Crystal & Symmetry & System & Method & Remark & Result \\
\hline
cubic NbCo$_2$Cu & Fm$\bar{3}$m & neutral $\mathrm{Co_{Nb}}$ defect, 32 atoms per supercell, pure elements as reference & GGA-PBEsol & - & formation energy E$_f$ 1.7 eV \\
VPt$_3$S$_2$Se$_6$ & - & two-dimensional crystal & HISS & - & theoretical largest gap near E$_F$ 1.458 eV; theoretical E$_{gap}$ (HOMO-LUMO) 1.458 eV; largest on-site spin moment 1.304 μB \\
cubic Ag$_4$TeO$_4$S & P2$_1$3 & $\mathrm{Zn_{Ag}}$ defect (3-fold site), 1 of 16 replaced & r2SCAN meta-GGA & doubtful & net spin magnetisation per cell 0.481 μB; largest on-site spin moment 0.032 μB \\
triclinic Mn$_2$Fe$_7$Co & P1 & - & GGA-PBEsol & - & average bond length from Co to its 8 closest atoms 2.415 Å \\